Calculated properties

TiV2NbS8 in Pm / r2SCAN meta-GGA (remark: doubtful: it includes the strain energy of another functional's geometry) / formation energy -0.97 eV/atom
Ge3Sn2C3 in P3m1 / DFT (PBEsol) / formation energy 0.74 eV/atom
Sr2HfTiO6 in P4/mmm / MACE-MPA-0+D3(BJ) (machine-learned potential) / formation energy -3.49 eV/atom
GeSc2Se2Te2, sheet / DFT-LDA / formation energy -1.05 eV/atom
V2O5 in I4/mmm / DFT (PBE) / formation energy -2.12 eV/atom [expt.: V2O5 (Pmmn): formation enthalpy -1600 kJ/mol (298 K)]
Hf2ZrS6 in P-3m1 / MACE-MPA-0+D3(BJ) (machine-learned potential) / formation energy -1.68 eV/atom
Zn2VGe2 in Imm2 / WC (remark: doubtful: it includes the strain energy of another functional's geometry) / formation energy 0.11 eV/atom
L11 CuPt / LAK / formation energy -0.22 eV/atom
KTiSe2 in R3m / rSCAN (remark: doubtful: it includes the strain energy of another functional's geometry) / formation energy -1.39 eV/atom
In8P3NAs4 in R3m / revPBE / formation energy -0.14 eV/atom
SiO2 in I41/amd / DFT-LDA / formation energy -2.98 eV/atom [expt.: SiO2 (tridymite): formation enthalpy -3.138 eV/atom]
Co3Ni2Ag in P-3m1 / rev-vdW-DF2 / formation energy 0.15 eV/atom